First-principles data

cotunnite-type SrH2 (space group Pnma) was studied in DD-r2SCANH with spin-orbit coupling, where its calculated bandgap equals 5.26 eV.